DFT results

1. W (110), bare, reaction [C7H5O]* + MoCl5 → Cl* + [C7H5O]MoCl4* at a full inhibitor layer of benzaldehyde (bound by benzaldehyde → C7H5O* + ½ H2; 2.0 per nm²), A = 1.48 nm² per cell: r²SCAN+rVV10 (remark: not checked against measurements) ΔETS (vs. separated reactants) -1.03 eV, energy barrier with respect to the adsorbed state 1.36 eV, reaction energy before product desorption, relative to the separated reactants -2.45 eV
2. amorphous Al2O3 surface bearing 7.2 OH groups per nm², reaction [C2F3O2]* + Mo(CO)6 → [C2F3O2]Mo(CO)5* + CO at a full inhibitor layer of CF3COOH (bound by CF3COOH + OH* → C2O2F3* + H2O; 3.6 per nm²), less one molecule per cell,, A = 1.11 nm² per cell: HSE06-D3(BJ)//r²SCAN+rVV10 (remark: not checked against measurements; one patch of a glass that a learned potential made; the slab has a lower form) ΔETS (vs. separated reactants) 0.56 eV, energy barrier with respect to the adsorbed state 1.51 eV, reaction energy before product desorption, relative to the separated reactants 0.39 eV, reaction energy including product desorption, relative to the separated reactants 0.63 eV
3. Mo (110), bare, reaction [O]* + Ru(tmm)(CO)3 → [O]Ru(tmm)(CO)2* + CO (Ru(tmm)(CO)3 = tricarbonyl(trimethylenemethane)ruthenium) at a full inhibitor layer of acetic acid (bound by AcOH → C2H3O* + O* + ½ H2; 3.9 per nm²), A = 1.54 nm² per cell: r²SCAN+rVV10 (remark: not checked against measurements; the top may be a constrained point on the way into the layer) ΔETS (vs. separated reactants) 0.95 eV
4. a-SiO2 (4.1 F/nm²), etch step (*O)SiF3 + HF(g) + NH3(g) → *OH + NH3(g) + SiF4(g) (HF breaking the last Si-O back bond, with NH3 as the proton's relay; once the site has reacted with 1 HF), at the silicon atom originally bound to fluorine at 1.56, 1.57 and 1.57 Å and to oxygen at 1.61 Å, with the 1.61 Å bond being cleaved, 1.45 nm² slab model: HSE06-D3(BJ)//r²SCAN+rVV10 with a ωB97M-V cluster correction (remark: r2SCAN+rVV10 missed its lab check on barriers; a barrierless path may exist; a higher saddle may lie on the way; one patch of a glass that a learned potential made; one site of one small amorphous model; the saddle covers only a later part of the step; the surface is metastable, as it has a lower form) transition state energy ETS referenced to the free reactants -1.07 eV
5. Cu (111), bare, reaction Zr(NMe2)4 → C8H23N4Zr* + H* (by C-H scission; Zr(NMe2)4 = tetrakis(dimethylamido)zirconium) at a full inhibitor layer of acetic acid (bound by AcOH → C2H3O2* + ½ H2; 6.7 per nm²), less one molecule per cell,, A = 1.48 nm² per cell: optB88-vdW//r²SCAN+rVV10 (remark: not checked against measurements; an unconfirmed saddle; the inhibitors move aside, over an unknown barrier) ΔETS (vs. separated reactants) -0.51 eV, energy barrier with respect to the adsorbed state 0.48 eV, change in transition-state energy due to the inhibitor (inhibited − uninhibited, most favorable site on each) 0.35 eV
6. amorphous HfO2 with 6.7 OH per nm², reaction O-H* + Ru(EtCp)2 → O-Ru(EtCp)* + EtCpH (Ru(EtCp)2 = bis(ethylcyclopentadienyl)ruthenium) at a full inhibitor layer of butylphosphonic acid (bound by BuPO3H2 + OH* → PC4H10O3* + H2O; 3.3 per nm²), 1.19 nm² cell: optB88-vdW//r²SCAN+rVV10 (remark: not checked against measurements; one patch of a glass that a learned potential made) ΔETS (vs. separated reactants) 2.41 eV, energy barrier with respect to the adsorbed state 3.47 eV, change in transition-state energy due to the inhibitor (inhibited − uninhibited, most favorable site on each) 2.01 eV, reaction energy before product desorption, relative to the separated reactants 2.35 eV, reaction energy including product desorption, relative to the separated reactants 1.71 eV
7. amorphous Si3N4 with surface densities of 4.3 NH2 and 4.3 NH per nm², reaction [C4H10N]H* + RuO4 → [C4H10N]ORuO2(OH)* at a full inhibitor layer of butylamine (bound by BuNH2 → C4H11N*; 1.7 per nm²), A = 1.16 nm² per cell: optB88-vdW//r²SCAN+rVV10 (remark: not checked against measurements; its edge-sharing tetrahedra may be unusually reactive; its electronic state is in doubt; one patch of a glass that a learned potential made; the slab has a lower form) ΔETS (vs. separated reactants) -0.28 eV
8. Ru (0001), bare, reaction SiH2(NEt2)2 → SiH(NEt2)2* + H* (SiH2(NEt2)2 = bis(diethylamino)silane) at a full inhibitor layer of aniline (bound by aniline → C6H6N* + ½ H2; 1.9 per nm²), A = 1.57 nm² per cell: optB88-vdW//r²SCAN+rVV10 (remark: not checked against measurements) ΔETS (vs. separated reactants) -1.92 eV, energy barrier with respect to the adsorbed state 0.02 eV, reaction energy before product desorption, relative to the separated reactants -1.99 eV